Computed values

Ti2W2CoPt3Si8 (space group C2/m) / PET-OMat-S (machine-learned potential) (remark: doubtful: the cell and its end members may not have kept one structure) / mixing enthalpy with respect to P2/m TiWPt2Si4 and P2/m TiWCo2Si4: -3.917 meV/atom
Ti2W2Co3PtSi8 (space group C2/m) / r²SCAN (remark: doubtful: the cell and its end members may not have kept one structure) / mixing enthalpy with respect to P2/m TiWPt2Si4 and P2/m TiWCo2Si4: 8.576 meV/atom